[DFT (r2SCAN)] α-SrCN2 (space group No. 62): shear modulus = 17 GPa, Young's modulus = 47 GPa
[DFT (r2SCAN)] Hf2GaN (space group No. 194), (20-21) face: surface energy = 1.82 J/m²
[r2SCAN+rVV10] HfSe (space group No. 187): shear modulus = 85 GPa, Young's modulus = 213 GPa
[DFT (r2SCAN)] ordered MgSe0.2S0.8 (space group No. 139), (001) face: surface energy = 0.39 J/m²
[G0W0 from HSE06] Ba2GaSnN (space group No. 11), start: HSE06: least direct gap by G0W0 from HSE06 = 0.83 eV, excess of the least direct gap over the band gap by G0W0 from HSE06 = 0.54 eV
[r2SCAN+U] Mg7MnMo16O32 (space group I-42m): density = 5.55 g/cm³, energy above competing phases = 0 meV/atom
[derived from HSE06, and from the study of self-trapping (r2SCAN, with the carrier's self-interaction removed), with any spin-orbit correction] CaNb2O6 (space group No. 62): calculated band gap, with any spin-orbit shift, less the depth of the self-trapped electron's level = 3.90 eV
[hybrid DFT (HSE06)] Ho2Se3 (space group Fddd) (remark: 4f levels left out): calculated band gap = 1.97 eV
[DFT (r2SCAN)] PbCu3O6 (space group C2/m): volume = 12.7 Å³ per atom
[r2SCAN+rVV10] Sr3Ga2O6 (space group R-3), (11-20) surface: surface energy = 1.17 J/m²
[r2SCAN+rVV10] AsS2 (space group No. 12): calculated band gap = 1.19 eV
[DFT (r2SCAN)] Fe3Pt2 (space group No. 139): volume = 13.6 Å³ per atom
[r2SCAN+rVV10] Y4Mg3Co2 (space group No. 10), (20-1) face: surface energy = 1.06 J/m²
[r2SCAN+rVV10] BiSc4Se3 (space group No. 47): volume = 21.8 Å³ per atom
[r2SCAN+rVV10] AgHg2AlTe4 (space group I-42m): density = 6.69 g/cm³, energy above competing phases = 2 meV/atom, cohesive energy = 2.56 eV/atom
[DFT (r2SCAN)] Li4CaP2 (space group No. 166): bulk modulus = 47 GPa
[DFT (r2SCAN)] Zr5Ga3 (space group No. 193): elongation of the equilibrium shape = 1, flatness of the equilibrium shape = 1.14, share of the equilibrium shape on its main form of face = 36 %, mean surface energy of the equilibrium shape = 1.81 J/m², formation energy of a 5 nm particle = -0.299 eV per atom, sphericity of the equilibrium shape = 0.98
[hybrid DFT (HSE06)] AlTi2O5 (space group No. 63): calculated band gap = 0.39 eV
[DFT (r2SCAN)] Ba2LuO4 (space group No. 139): formation energy = -2.98 eV per atom
[DFT (r2SCAN)] GaSnSbO6 (space group No. 102): bulk modulus = 213 GPa
[DFT (r2SCAN)] ScZrPt (space group No. 62): shear modulus = 40.4 GPa, Young's modulus = 108 GPa
[DFT (r2SCAN)] ZrTi4Be5 (space group P4/mmm): volume = 13.2 Å³ per atom
[r2SCAN+rVV10] Zn2Si2As3P (space group C2): volume = 20.6 Å³ per atom
[DFT (r2SCAN)] TaNb2C3 (space group No. 12), O in dilute solid solution: heat of solution of O on C's site = -2.98 eV, heat of solution of O on C's site at saturation = 0.76 eV, change of volume by one atom of O on C's site = 1.3 Å³
[r2SCAN+rVV10] AgCdInS3 (space group Cc): bulk modulus = 61 GPa
[DFT (r2SCAN)] Ca3In2O6 (space group Pmc21): density = 5.08 g/cm³, energy above competing phases = 30 meV/atom, cohesive energy = 5.14 eV/atom
[DD-RSH-CAM with spin-orbit coupling] ScGaO3 (space group No. 12): calculated band gap = 6.80 eV
[DFT (r2SCAN)] MnGa (space group R-3m): formation energy = -0.17 eV per atom
[r2SCAN, averaged at 300 K, over all directions] defect chalcopyrite HgGa2Se4 (space group I-4): mean hole mass = 0.68 mₑ
[RPBE] YRhCd2 (space group No. 63), (010) face: adsorption energy of whole N2 in RPBE = -0.24 eV
[DFT (r2SCAN)] Ti2GeC MAX phase (space group P63/mmc): shear modulus = 115 GPa, Young's modulus = 281 GPa
[DFT (r2SCAN)] NbW (space group No. 65): shear modulus = 77 GPa, Young's modulus = 210 GPa